First-principles data

ωB97X-D3(BJ) gives the abstraction by CF3 in the gas phase, Al(CH3CH(CH3)O)(CH3)2 + CF3 → Al(CH3C(CH3)O)(CH3)2 + CHF3 a C-H distance (reacting bond in the first reactant) of 1.11 Å, a C-H Mayer bond order (reacting bond in the first reactant) of 0.92, a Hirshfeld charge on the Al in the first reactant of 0.61 e and a Hirshfeld charge on the C at the reaction site in the first reactant of 0.03 e. ωB97X-D3(BJ) predicts that the gas-phase abstraction Ru(dmbd)(CO)3 + Br → Ru(CH3C(CH2)C(CH2)CH2)(CO)3 + HBr (dmbd: 2,3-dimethylbutadiene) has a C-H distance (reacting bond in the first reactant) of 1.10 Å, a C-H Mayer bond order (reacting bond in the first reactant) of 0.96, a Hirshfeld charge on the Ru in the first reactant of 0.29 e and a Hirshfeld charge on the C at the reaction site in the first reactant of -0.11 e. ωB97X-D3(BJ) predicts that the gas-phase reaction between Zn(CH3)2 and NH2 yielding Zn(CH2)(CH3) and NH3 by abstraction has a C-H distance (reacting bond in the first reactant) of 1.10 Å, a C-H Mayer bond order (reacting bond in the first reactant) of 0.96, a Hirshfeld charge on the Zn in the first reactant of 0.48 e and a Hirshfeld charge on the C at the reaction site in the first reactant of -0.32 e. ωB97X-D3(BJ) gives the transition state of the gas-phase abstraction SiH(CH3)3 + Cl → SiH(CH2)(CH3)2 + HCl (doublet path) a C-H distance (breaking bond) of 1.39 Å, a C-H Mayer bond order (breaking bond) of 0.41, a Cl-H distance (forming bond) of 1.47 Å and a Cl-H Mayer bond order (forming bond) of 0.60. ωB97X-D3(BJ) predicts that the gas-phase abstraction Mo(PhEt)2 + CH3 → Mo(cyclo[C(CHCH3)CHCHCHCHCH])(PhEt) + CH4 (PhEt: ethylbenzene) has a C-H distance (reacting bond in the first reactant) of 1.10 Å, a C-H Mayer bond order (reacting bond in the first reactant) of 0.94, a Hirshfeld charge on the Mo in the first reactant of 0.24 e and a Hirshfeld charge on the C at the reaction site in the first reactant of -0.07 e. ωB97X-D3(BJ) gives the transition state of the gas-phase abstraction Mo(PhMe)2 + H → Mo(cyclo[C(CH2)CHCHCHCHCH])(PhMe) + H2 (doublet reaction channel) a C-H distance (breaking bond) of 1.30 Å, a C-H Mayer bond order (breaking bond) of 0.56, a H-H distance (forming bond) of 0.99 Å and a H-H Mayer bond order (forming bond) of 0.42.